TiGe2 [Cmcm], isolated P solute atom
functional: DFT-r2SCAN
ΔH_sol(P): -0.11 eV
solution energy of P at the solubility limit: 1.20 eV
change in supercell volume due to one P atom: -1.7 Å^3
ΔH_sol(saturation) − ΔH_sol(elemental reference): 1.31 eV